Simulation summary

Compound	Symmetry	Case	experimental value	Theory	Remark	Result
Pd2RhAl3	P-3m1	-	-	PET-OMAD-S (machine-learned potential)	-	transverse speed of sound in a polycrystal 2.101 km/s; elastic Debye temperature 295.7 K
IrSrLiH6	#216	-	-	r2SCAN	-	static dielectric constant 21
W2NbTa3	#123	-	-	PBEsol	-	bulk modulus 232 GPa
O1-NiO2	#164	+2.4% shear strain between [1-100] and [0001]	-	DSH	-	calculated band gap 3.2 eV
Cd3Mg2Se2Te3	#44	-	-	PBEsol	doubtful	mean electronic relative permittivity 7.029; long-wavelength refractive index (mean over directions) 2.651
Ti4W	#12	-	-	r²SCAN+SOC	-	density of states within about 0.2 eV of the Fermi level 1.355 states/eV per atom
PbSi2	#10	-	-	PBEsol	-	density of states within about 0.4 eV of the Fermi level 0.204 states/eV per atom
RhAsS	#198	-	RhAsS (phase not stated): band gap = 1.2 eV	PBEsol	-	calculated band gap 1.2 eV
AlCuLa	#189	-	-	r2SCAN	-	formation energy -0.4 eV/atom
anatase-type SnO2	#141	-	-	r²SCAN50	doubtful: it includes the strain energy of another functional's geometry	energy relative to the Pnma structure -127.1 meV/atom
LuTiSi	P4/nmm	on the lattice of LuTiGe	-	r2SCAN	-	resistivity times mean free path, ρλ (along c) 37.18 10⁻¹⁶ Ω m²
TlAgGeH6	#149	-	-	HSE06	-	volume 14 Å³/atom
MgCd3TeS2Se	Pm	-	-	PBEsol	-	mean electron effective mass 0.11 m_e
cubic AlN	#216	-	band gap = 5.34 eV (zinc blende, indirect)	evGW0@r²SCAN	-	calculated band gap 5.2 eV
SrLiO2	P4/mmm	-	-	PBEsol	doubtful: the cell is unstable against strain in DFT	elastic constant C11 158.8 GPa; elastic constant C12 64.31 GPa; elastic constant C13 37.48 GPa; elastic constant C33 177.1 GPa; elastic constant C44 37.62 GPa
Cd3Hg3SeTe5	#156	-	-	PBEsol+D3	-	volume 32 Å³/atom
chalcopyrite MgSiAs2	#122	at 2 GPa	-	r2SCAN	without LO-TO splitting	highest zone-center phonon frequency 405 cm-1
GaHI	Immm	-	-	PBEsol+SOC	-	hole mass (harmonic mean over directions) 0.301 m_e
GaAl2PAs2	I-4m2	-2% uniaxial strain along [001]	-	r2SCAN	-	calculated smallest direct gap 1.716 eV
Zn2HgCd2S5	#160	-	-	PET-OMAD-S+D3(BJ) (machine-learned potential)	-	formation energy -0.6 eV/atom
CuGe2As3	#44	-	-	LDA	-	density of states within about 0.2 eV of the Fermi level 0.106 states/eV per atom
CaBaOSe	#186	on the lattice of BaCaOS	-	HSE06	without LO-TO splitting	highest zone-center phonon frequency 574 cm-1
MoSbBi	#139	+1.5% biaxial strain in the (001) plane, other dimensions held	-	LDA	-	density of states within about 0.2 eV of the Fermi level 0.575 states/eV per atom
BaPtCu	P-6m2	-	-	rSCAN	-	density of states within about 0.2 eV of the Fermi level 0.359 states/eV per atom; mean Fermi velocity 6.505 10⁵ m/s